Computed values

Q: What does DFT (LDA) give for Br at the Se position (Br_Se) in W3Se2Te4 in P-6m2 (1 in 8) (remark: doubtful)?
A: The total spin magnetic moment of the cell is 0.001 μB and the largest single-site spin moment (m_max) is 0.000 μB.

Q: What does hybrid DFT (HSE06) give for Nb at the vanadium position (Nb_V) in layered perovskite Sr2VO4 (1 in 5)?
A: The total spin magnetic moment of the cell is 5 μB and the largest single-site spin moment (m_max) is 1.022 μB.

Q: What does DFT (r2SCAN) give for Sb at the Se position (Sb_Se) (next to 1 Mg and 3 Zn) in MgZnSe2 in P3m1 (1 in 18)?
A: The total spin magnetic moment of the cell is 0.998 μB and the largest single-site spin moment (m_max) is 0.225 μB.

Task: estimate the DFT (r2SCAN) result for Ti at the vanadium position (Ti_V) in V2AlF9 in P-3m1 (1 in 6).
Answer: total spin magnetic moment of the cell 11 μB and largest single-site spin moment (m_max) 1.813 μB

Task: estimate the DFT (PBEsol) result for O at the Cl position (O_Cl) (next to 1 Mg and 2 Mn) in a sheet of Mg2MnCl6 (1 in 18).
Answer: total spin magnetic moment of the cell 14 μB and largest single-site spin moment (m_max) 4.432 μB

Task: estimate the r2SCAN+rVV10 result for a neutral Cu-site vacancy (V_Cu) in Co4NiCu in P-6 (36-atom cell) (remark: doubtful).
Answer: total spin magnetic moment of the cell 48.97 μB

Q: What does DFT (r2SCAN) give for a neutral Sb antisite on the In site (Sb_In) (site 4 of 4) in CdIn4Sb4Se in Cm (30-atom cell) (remark: doubtful)?
A: The total spin magnetic moment of the cell is 0.221 μB and the largest single-site spin moment (m_max) is 0.031 μB.

Task: estimate the DFT (r2SCAN) result for Sb at the Te position (Sb_Te) in FrTe in Pbam (1 in 16).
Answer: total spin magnetic moment of the cell 1.004 μB and largest single-site spin moment (m_max) 0.276 μB

Q: What does r2SCAN+D3(BJ)-ATM give for a neutral Sn vacancy in a sheet of Cu2SnCl6 (36-atom cell)?
A: The total spin magnetic moment of the cell is 4 μB and the largest single-site spin moment (m_max) is 0.429 μB.

Task: estimate the r2SCAN+rVV10 result for Cl at the Ge position (Cl_Ge) in cubic antiperovskite Ca3GeO in Pm-3m (1 in 8) (remark: doubtful: the moment doesn't fit the electron count, so bands are partly filled on this k-mesh).
Answer: total spin magnetic moment of the cell 0.750 μB and largest single-site spin moment (m_max) 0.038 μB

Task: estimate the hybrid DFT (HSE06) result for Mn at the Cu position (Mn_Cu) in HfPt6Cu in P4/mmm (1 in 4) (remark: doubtful).
Answer: total spin magnetic moment of the cell 5.408 μB

Q: What does vdW-DF-C09 give for a neutral Zn antisite on the Cr site (Zn_Cr) in ScZnCrO4 in Imma (28-atom cell) (remark: doubtful: the moment doesn't fit the electron count, so bands are partly filled on this k-mesh)?
A: The total spin magnetic moment of the cell is 2.472 μB and the largest single-site spin moment (m_max) is 2.600 μB.

Task: estimate the DFT (r2SCAN) result for Ge at the W position (Ge_W) in tungstic oxide in P-42_1m (1 in 8).
Answer: total spin magnetic moment of the cell 2 μB and largest single-site spin moment (m_max) 0.822 μB

Q: What does DFT (LDA) give for Br at the O position (Br_O) (4-fold site) in α-trizinc divanadate (1 in 16)?
A: The total spin magnetic moment of the cell is 1 μB and the largest single-site spin moment (m_max) is 0.910 μB.

Task: estimate the DFT (r2SCAN) result for a neutral Na-site vacancy (V_Na) (site 1 of 2) in Na2NiPbO4 in P2/m (32-atom cell).
Answer: total spin magnetic moment of the cell 7 μB and largest single-site spin moment (m_max) 1.646 μB

Task: estimate the DFT (LDA) result for a neutral Sn interstitial in Sn2HfSiO6 in R3 (40-atom cell) (remark: doubtful).
Answer: total spin magnetic moment of the cell 0.002 μB

Task: estimate the DFT (r2SCAN) result for Ti substituting for Bi in K2InBiBr6 in R3 (1 in 4).
Answer: total spin magnetic moment of the cell 1 μB and largest single-site spin moment (m_max) 0.935 μB

Q: What does rev-vdW-DF2 give for Hg substituting for Al (site 3 of 6) in MnCu3Al6 in P3m1 (1 in 24) (remark: doubtful)?
A: The total spin magnetic moment of the cell is 5.293 μB.

Q: What does r2SCAN+rVV10 give for Ta at the Zr position (Ta_Zr) in ZrBr2I2 in P-1 (1 in 6)?
A: The total spin magnetic moment of the cell is 1 μB and the largest single-site spin moment (m_max) is 0.636 μB.

Task: estimate the r2SCAN+SOC result for a neutral Eu antisite on the Mg site (Eu_Mg) in EuMg2H6 in P4/mmm (36-atom cell) (remark: doubtful).
Answer: total spin magnetic moment of the cell 34.89 μB, largest single-site spin moment (m_max) 6.544 μB and largest single-atom μ_orb (magnitude) 0.190 μB

Q: What does LDA+U give for a neutral Cu interstitial in Na6OTe2 in P-3m1 (27-atom cell) (remark: doubtful)?
A: The total spin magnetic moment of the cell is 0.009 μB and the largest single-site spin moment (m_max) is 0.000 μB.

Task: estimate the SCAN+rVV10 result for Pb at the Ga position (Pb_Ga) in digallium pentatelluride in I4/m (1 in 16).
Answer: total spin magnetic moment of the cell 1 μB and largest single-site spin moment (m_max) 0.120 μB

Q: What does r2SCAN+rVV10 give for Ge at the As position (Ge_As) in K4Cu2AsSb in Amm2 (1 in 4)?
A: The total spin magnetic moment of the cell is 1 μB and the largest single-site spin moment (m_max) is 0.170 μB.

Task: estimate the AM05 result for In at the Sr position (In_Sr) in scheelite-type strontium molybdate(VI) (1 in 4).
Answer: total spin magnetic moment of the cell 0.959 μB and largest single-site spin moment (m_max) 0.393 μB